optB86b-vdW run on Sr3Al2MoO9 (space group No. 164) finished: calculated largest eigenvalue gap in the neighborhood of the Fermi level = 1.406 eV, calculated energy separation between the highest filled and lowest empty states = 1.406 eV
HSE06 run on LaNi2O4 (space group C2/c), Mg substituting for La, 1 in 4 (remark: doubtful: the cell isn't fully relaxed) finished: ΔE_sub = 4.24 eV
BEEF-vdW run on LiYCu2P2 (space group P-3m1) finished: DOS near E_F (about ±0.2 eV) = 0.073 states/eV per atom
PBEsol+DMFT run on NiPdSe2 (space group No. 58) finished: maximum PM-phase persistent d-shell moment = 0.151 μ_B, max. d-shell μ_inst = 1.052 μ_B, quasiparticle mass enhancement = 1.282
HSE06 run on RhPt4Al5 (space group P4/m), (110) surface, 9.5 Å film finished: workfunction = 4.51 eV
r2SCAN run on Sc4NiCu3 (space group No. 123), (1 1 0) surface plane, 4.5 Å film finished: workfunction = 3.38 eV
r2SCAN run on Y5Ga3 (space group No. 12), neutral vacancy on the Y sublattice (V_Y) (site 4 of 4), 32-atom cell finished: mean radial shift ⟨Δr⟩ of the defect's first neighbours (negative if inward) = 0.169 angstrom, maximum change in position of a host atom = 0.425 angstrom
PBEsol run on TaNb7N5 (space group No. 38), neutral vacancy on the Nb sublattice (V_Nb) (site 3 of 4), 26-atom cell finished: DOS near E_F (about ±0.4 eV) = 0.499 states/eV per atom